DFT (PBEsol) run on Al4Sb3N (space group P-43m, #215) finished: formation energy = -0.14 eV per atom